Calculated properties

When C substituting for O close to the interface between amorphous Al2O3 and bixbyite In2O3(001) (distance to interface 1: 6.2 Å, bixbyite In2O3 side) is calculated with HISS (remark: one site in one model; includes a wider rearrangement of the stack; an unsure charge correction; its depth differs with its charge; the same calculation in HSE06 missed its lab check), the +6/+2 ionization level above the VBM of bixbyite In2O3 is 2.96 eV.